{"compound": "In", "space_group": "I4/mmm", "system": "Au substituting for In, 1 in 32", "method": "SevenNet-l3i5 (machine-learned potential)", "substitutional energy [eV]": -0.09}
{"compound": "Ru9Zn7Sb8", "space_group": "Fm-3m", "system": "As substituting for Sb (4-fold site), 1 in 8", "method": "HSE06", "substitutional energy [eV]": 0.16}